Computed values

formula	symmetry	functional	remark	result
monoclinic K$_{2}$CaCd$_{2}$Te$_{4}$	C2/m	DFT-PBEsol	without LO-TO splitting	highest zone-center phonon frequency 196 cm-1
tetragonal Mn$_{8}$B$_{3}$C	P422	MACE-MPA-0 (machine-learned potential)	-	formation energy -0.34 eV/atom
tetragonal Ti$_{2}$AuAg$_{3}$	P4mm	mBEEF	doubtful: it includes the strain energy of another functional's geometry	formation energy -0.17 eV/atom
trigonal NbMoSe$_{3}$Te	P3m1	vdW-DF2	-	formation energy -0.56 eV/atom